Q: What does r2SCAN meta-GGA give for the CoNiCu2(11-20) surface (space group R-3m) (4.9 Å film)?
A: The DOS within ~0.2 eV of EF is 0.723 states/eV per atom, the degree of spin polarisation around EF is -54.12 % and the highest spin moment of any atom is 2.023 Bohr magnetons.

Q: What does DFT (PBEsol) give for the WIr8(001) surface (space group I4/mmm) (5.8 Å film)?
A: The vacuum work function is 5.4 eV.

Q: What does DFT-LDA give for Mn2Fe4GeGa (space group Amm2) (remark: doubtful: it includes the strain energy of another functional's geometry)?
A: The E_f is -0.1 eV atom⁻¹.

Q: What does PET-OMat-S (machine-learned potential) give for Rh-site Fe (Fe(Rh)) in RhAl3 (space group P42/mnm) (1 in 8)?
A: The energy of substitution is 0.9 eV.

Q: What does DFT-LDA give for Cu-site Pt (Pt(Cu)) (next to 2 Ag and 10 Cu) in NiAg2Cu5 (space group Pmmm) (1 in 20) (remark: doubtful: it includes the strain energy of another functional's geometry)?
A: The energy of substitution is -0.7 eV.

Q: What does HSE06 hybrid DFT give for TaCo2Ga (space group Fm-3m)?
A: The calculated energy gap is 0.0 eV.

Q: What does DFT (PBEsol) give for the La2IrPd(010) surface (space group P21/m) (4.4 Å film)?
A: The DOS within ~0.2 eV of EF is 0.679 states/eV per atom.

Task: estimate the SOGGA11 result for a neutral Mo-on-Ni antisite in MoFeRhNi (space group I-4m2) (36-atom cell, from the pure elements) (remark: doubtful: it includes the strain energy of another functional's geometry).
Answer: energy of formation 1.0 eV